Simulation summary

r2SCAN run on GaAlAs₂ (P-4m2) with a substitutional Si concentration of 6.8×10²⁰/cm³ (6.25% of Ga lattice sites), ordered alloy, neutral dopants in a periodic supercell, undoped r2SCAN lattice parameters, without SOC (remark: not checked against measurements) finished: number of conduction-band electrons per donor = 1